{"formula": "Dy(10-10) (P63/mmc)/ZnSe(100) (F-43m)", "xc": "r2SCAN+rVV10", "remark": "this method failed a lab check: work of separation", "work of separation [J/m²]": 2.56}
{"formula": "Sr4P2O(001) (I4/mmm)/InNbO4(11-1) (P2/c)", "xc": "r2SCAN+rVV10", "work of separation [J/m²]": 1.18, "d_min (film–substrate) [Å]": 2.38, "interface dipole [eV]": -1.89}
{"formula": "AlAs(110) (F-43m)/AlGa3N4(010) (Cm) [wurtzite (11-20)]", "xc": "r2SCAN+rVV10", "work of separation [J/m²]": 1.32, "d_min (film–substrate) [Å]": 1.87, "interface dipole [eV]": 0.114}
{"formula": "CoPt(100) (P4/mmm)/Y2O3(110) (Ia-3)", "xc": "r2SCAN+rVV10", "remark": "this method failed a lab check: work of separation", "work of separation [J/m²]": 1.91}